amorphous InGaZnO4 of low density (4.75 g/cm³), O atom (bonded to 1 In, 1 Ga and 1 Zn; 3.90 Å from the defect) at an O vacancy holding one H (charge -1; as H on metal; the missing O was bonded to 2 In, 1 Ga and 1 Zn; nearest metals Ga at 1.7 Å, Zn at 2.6 Å, In at 2.6 Å, In at 3.0 Å and Zn at 3.4 Å); HSE06 on r2SCAN geometries (remark: such values missed their lab check; a learned potential made the glass; it may ionize in a larger cell; metals trap two of the electrons, and in HSE06 such forms are almost never as stable as charge +1; includes a lasting rearrangement of the glass; the sign means little, as η is near 1); ¹⁷O quadrupolar coupling constant C_Q: -3.95 MHz